Simulation summary

Compound; Space group; System; Theory; Remark; Result
gaseous FeH(CO); -; name: carbonylhydridoiron; ωB97M-V//ωB97X-D3(BJ); not checked against measurements; "vertical ionization energy 8.49 eV; ionization energy (adiabatic) 7.65 eV"
am-In2O3; -; In atom (bonded to 5 O at 1.99 to 2.34 Å), quenched structure 3, no defects; HSE06 on r²SCAN geometries; "such values missed their lab check, which had only other elements; a learned potential made the glass"; ¹¹⁵In NMR quadrupolar coupling parameter C_Q -345 MHz
gas-phase reaction MoOI2 → MoI2 + O; -; -; optB88-vdW//PBE0-D3(BJ); not checked against measurements; reaction enthalpy at 298 K 705.4 kJ mol⁻¹
the gas-phase dissociative ionization e⁻ + PH3 → PH2⁺ + H + 2 e⁻; -; -; CCSD(T)//ωB97X-D3(BJ); not checked against measurements; minimum energy thermochemically required for the reaction at 0 K 13.26 eV
gas-phase reaction CH3CH2OH + Si(CH3)(OSiH3)3 → CH4 + Si(OSiH3)3(OCH2CH3); -; "second reactant: a molecular model of a methyl; surface modeled: a low-k organosilicate"; PBE0-D3(BJ)//ωB97X-D3(BJ); not checked against measurements; enthalpy of reaction at 298 K -105.6 kJ mol⁻¹
gas-phase dissociative ionization e⁻ + PCl2(NEtMe) → PCl2⁺ + NEtMe + 2 e⁻; -; -; r²SCAN-D4//ωB97X-D3(BJ); not checked against measurements; minimum energy thermochemically required for the reaction at 0 K 11.46 eV
Rh(CH3C(O)CHC(CH2)O)(acac)2 adsorbed on Rh(111); -; acac: acetylacetonate; optB88-vdW//rev-vdW-DF2; the same calculation in rev-vdW-DF2 missed its lab check; E_form using solid Rh and CH4, H2O and H2 gases as references 13.03 eV
amorphous Si3N4 surface with 4.3 NH2 and 4.3 NH groups per nm²; -; Si atom (bonded to 2 H and I, and to N of the surface) of intact adsorbed SiH2I2, adsorbate coverage of 0.86 per nm²; r²SCAN on r²SCAN+rVV10 geometries; "one small patch, and a learned potential made the glass; the surface is metastable, as it has a lower form; partly dissociated, with a bond stretched by over 18%"; "Si Bader charge (ground state) 2.49 e; q_Bader(Si) with the core hole (hole charge included) 1.50 e; increase in the adsorbate's Bader electron population with the core hole (an overestimate of the charge transfer) 0.32"
the gas-phase reaction NbBr2 → NbBr + Br; -; -; PBE0-D3(BJ); -; "length of the Nb-Br bond to the dissociating ligand before dissociation 2.436 Å; overall Wiberg-Mayer bond order between the leaving ligand and the rest of the complex 1.01; relaxed force constant of the dissociating bond 199 N/m; sum of Bader atomic charges over the leaving ligand in the reactant -0.59 e; electronic dissociation energy to unrelaxed fragments 432 kJ mol⁻¹"
(Be, Sn)-codoped w-GaN with Be on 4.17% and Sn on 4.17% of cation sites; -; fully relaxed, single Ga44Be2Sn2N48 SQS, single domain; PBEsol; not checked against measurements; "e33 0.76 C m⁻²; e31 -0.43 C m⁻²; e15 -0.29 C m⁻²; clamped-film piezoelectric coefficient e31,f -0.62 C m⁻²"
Ge(110) surface with H termination; -; "reaction Si2H6(g) + H* → SiH3* + SiH4(g) (exchange with a surface group; the molecule's Si atom gives one of its own H atoms to the leaving group, and takes the surface's) at a surface Ge atom, 1.36 nm² surface cell"; RPBE//r²SCAN+rVV10; not checked against measurements; "activation barrier from the adsorbed state 1.71 eV; transition state energy with respect to the isolated reactants 1.86 eV; activation energy of the reverse reaction starting from the adsorbed products 1.83 eV; overall kinetic barrier for reaction and desorption (largest cumulative climb between any state and a later one) 1.86 eV"
wurtzite ZnO; P63mc; Sn on Zn's site next to a vacancy of Zn, charge +2, spin 1, about Cs symmetry, nucleus: Zn with 4 O at 1.94 to 2.00 Å, 2.0 Å from the atom with the most spin, mean of 2 alike; HSE06; -; "⁶⁷Zn quadrupolar coupling constant C_Q 16.9 MHz; quadrupole asymmetry parameter 0.23; net unpaired spin inside the atomic Voronoi polyhedron 0.006 electrons; local s-channel spin population (PAW-sphere projection) -0.005 electrons; N_p↑ − N_p↓ in the atom's PAW sphere -0.007 electrons; integrated d spin density inside the atomic PAW sphere 0.017 electrons"
cyclic surface species [C(CH2CH3)(SiCl2)CHCHCHCH] on the Si termination of NiSi2(111); -; -; rev-vdW-DF2; -; "net atoms-in-molecules (AIM) charge of the adsorbate -1.15 e; change in work function due to adsorption of one adsorbate per 1.54 nm² -0.20 eV; highest-frequency harmonic mode of the adsorbate 3095 cm^-1"
a free-standing (110) film of 4 cation layers cut from non-polar orthorhombic (Pbcn) HfO2; -; indexed on a 4.9 × 5.7 × 5.2 Å cell, bare; HSE06 on r²SCAN+rVV10 geometries; not checked against measurements; "surface energy per unit area (mean of both faces) 1.47 J/m^2; energy with respect to the bulk monoclinic (P21/c) phase 514.9 meV per cation; E_rel of the parent crystal (reference: bulk monoclinic P21/c) 65.5 meV per cation; size of the vacuum-level shift from one face to the other 0.00 eV"
a-In–Ga–Zn–O with cation ratio In:Ga:Zn = 1:1:4; -; "O atom (of a hydroxyl; neighbours Ga at 1.88 Å (which has 4 O), Zn at 2.05 Å (5 O), Zn at 2.24 Å (5 O); H at 1.010 Å; 1.01 Å from the defect) at interstitial H (charge +1; as a hydroxyl; nearest metals Zn at 2.3 Å, Ga at 2.4 Å, Ga at 2.7 Å, Zn at 2.8 Å and Zn at 3.2 Å)"; LAK on r²SCAN geometries; "such values missed their lab check; a learned potential made the glass; includes a lasting rearrangement of the glass; the sign means little, as η is near 1"; "nuclear quadrupole coupling constant C_Q of ¹⁷O -4.71 MHz; η (EFG) 0.81"
SbMe3 adsorbed on hydroxylated α-Al2O3(0001), with 15.3 bridging OH per nm²; -; associative (non-dissociative) adsorption at 0.73 nm⁻²; r²SCAN+rVV10; -; minimum non-bonding separation of adsorbate Sb from surface H 2.82 Å
H at the coincidence interface of Ru(0001) with N-terminated wurtzite AlN(000-1); -; most stable site, one solute atom per 0.76 nm², matched at 4:3 surface cells, rotated by 30°, AlN strained by 0.5% and 0.5%; r2SCAN; an idealized interface, with no sites tried inside the AlN; "closest H-Ru separation at the solute atom 1.74 Å; closest H-N separation at the solute atom 2.36 Å; H solute charge from Bader analysis -0.22 e; Voronoi polyhedral volume of the H solute atom 8.5 Å^3"
H added to a threefold-coordinated Si atom (bonded to three C) near the 4H-SiC(11-20)–SiO2 interface; -; 0.8 Å deep in the 4H-SiC, measured from interface 1; r2SCAN; "one site in one model; a lower structure may be missing; the same calculation in HSE06 missed its lab check"; "binding energy with respect to atomic H (positive = exothermic binding), q = +1 → +1 2.60 eV; binding energy with respect to atomic H (positive = exothermic binding), q = 0 → 0 3.90 eV; binding energy relative to an isolated H atom (positive if bound) with the Fermi level at the 4H-SiC valence band maximum 2.79 eV; binding energy with respect to free atomic hydrogen for a mid-gap Fermi level in 4H-SiC (positive means favourable) 3.90 eV; binding energy relative to an isolated H atom with the Fermi level at the conduction band minimum of 4H-SiC (positive = bound) 3.72 eV"
diamond cubic silicon; Fd-3m, #227; Au-C pair (Au_Si–C_i), charge -2, spin 1/2, about Cs symmetry, nucleus: Au with 5 Si at 2.42 to 2.52 Å, part of the defect, 3.48 Å from the atom with the most spin; HSE06; transition-metal guests' couplings missed their lab check; "¹⁹⁷Au principal hyperfine coupling constant of smallest magnitude -1.70 MHz; intermediate-magnitude principal value of the ¹⁹⁷Au hyperfine tensor -3.31 MHz; principal component of the ¹⁹⁷Au HFC tensor with the largest absolute value -4.76 MHz; core-polarization part of the isotropic ¹⁹⁷Au hyperfine coupling -0.74 MHz"
Al on Ga's site with added F near the interface of amorphous SiO2 on amorphous InGaZnO4 (model 2); -; in the amorphous InGaZnO4, 2.3 Å away from interface 1; TASK; "one site in one model; one charge is only metastable; the glass itself may hold the carrier; the passivant doesn't stay bonded at the defect; the same calculation in HSE06 missed its lab check"; ε(0/-1) − E_VBM, a-InGaZnO4 -0.68 eV
Br-covered Au(100) at a coverage of 11.9 Br atoms/nm², starting from the clean surface; -; reaction HBr(g) → Br(surface) + 1/2 H2(g), 1.34 nm² surface cell; rev-vdW-DF2//r²SCAN+rVV10; "r2SCAN+rVV10 missed its lab check; a rebuilt layer, which a real surface needn't reach"; coverage-averaged reaction energy, 0 → this coverage -0.31 eV
[Ni(C2H3O2)(OH)(H2O)4](aq); -; "octahedral, triplet, ligand bound by 1 carboxyl O; ligand, in any protonation state: acetate"; ωB97M-V/SMD//B3LYP-D4 with 12 explicit outer waters; -; total charge on the outer waters from IAO population analysis -0.06 e
gaseous MoO; -; name: molybdenum monoxide; binary-encounter-Bethe (BEB) theory on Hartree-Fock orbitals with an ωB97M-V threshold; "not checked against measurements; Hartree-Fock's electronic state may differ from DFT's"; "total electron impact ionisation cross-section at 50 eV 6.32 Å²; total electron impact ionisation cross-section at 70 eV 6.58 Å²; total electron impact ionisation cross-section at 100 eV 6.42 Å²; total electron impact ionisation cross-section at 200 eV 5.21 Å²; total electron impact ionisation cross-section at 500 eV 3.15 Å²; total electron impact ionisation cross-section at 1000 eV 1.93 Å²"
polar orthorhombic (Pca21) Hf0.5Zr0.5O2; -; no applied stress, one SQS realization with cell contents Hf16Zr16O64; r²SCAN+rVV10; -; "volume per cation 33.49 Å^3; average polar distortion amplitude per anion, measured from the fluorite positions 0.287 Å"
amorphous In-Ga-O with In:Ga = 1:1; -; "Ga atom (neighbours O at 1.89, 1.92, 1.96, 2.03 and 2.06 Å; nearest metal In at 3.09 Å; 2.54 Å from the defect) at interstitial H (charge +1; as a hydroxyl; nearest metals Ga at 2.5 Å, Ga at 2.7 Å, In at 2.7 Å, In at 2.7 Å and Ga at 2.8 Å)"; r²SCAN ΔSCF; "not checked against measurements; a learned potential made the glass; without the cell's charged background, about 0.2 eV higher per unit of positive charge"; core-electron binding energy shift ΔCEBE of Ga 2p from the Ga mean in the defect-free film 0.53 eV
(0001)-oriented wurtzite AlN between short-circuited nickel-terminated NiSi2(001) electrodes; -; 8 cation layers in the film, NiSi2 (CaF2 prototype) strained to the film's in-plane lattice, sharp-interface monodomain model; r²SCAN+rVV10; "not checked against measurements; an electrode reconstructed"; electric field in the film perpendicular to the interfaces (positive in the polarisation direction) -4.2 MV/cm
single-layer HfS2 capped with an oppositely oriented SnS2 monolayer in the AbC BaC arrangement; -; sites labeled bottom to top, uppercase for anions and lowercase for cations, strained to the same lattice parameter; rev-vdW-DF2; "not checked against measurements; sensitive to the choice of valence shells"; "E − E(AbC AcB) 11.43 meV per unit cell; d_int (distance between the layers' facing atomic planes) 3.036 Å"
W (tungsten); Im-3m, #229; -; PBEsol; not checked against measurements; formation energy of an W Frenkel pair (isolated vacancy and interstitial) 13.73 eV
the gas-phase dissociative ionization e⁻ + V(OH) → V⁺ + OH + 2 e⁻; -; -; CCSD(T)//ωB97X-D3(BJ); not checked against measurements; minimum energy thermochemically required for the reaction at 0 K 11.22 eV
second transition state in the aqueous oxidation of the Si-Si bond of SiF3-Si(SiH3)3 (a cluster model of silicon) by HO2⁻; -; "3 further explicit waters, etchant at 1 mol/L, multistep oxidation; at this point: 2 Si-O bonds form, Si-Si breaks, O-O breaks and 2 H transfers"; B3LYP-D4/C-PCM; -; "internuclear distance of the scissile Si–Si bond to the leaving group 2.468 Å; magnitude of the imaginary frequency ν‡ 422 cm^-1"
L12 LuAl3; -; after r2SCAN structural relaxation; r2SCAN; -; ρ₀λ figure of merit in the constant-mean-free-path approximation 13.3 ×10⁻¹⁶ Ω m²
hydrogenated amorphous silicon carbide (SiC:H) with 42% H (modelled as Si40C44H60); -; one CO molecule, at one cell's lowest site, centred 2.43 Å from the nearest atom of the undisturbed glass, closest contact C to H 2.40 Å, at rest; r²SCAN+rVV10; "the glass is a bond-switching model; for the intact gas, which may also react with the glass"; "q_Bader(molecule) -0.04 e; intramolecular bond distance 1.138 Å; maximum atomic displacement of the glass 0.11 Å; ΔE_strain of the amorphous host 0.01 eV"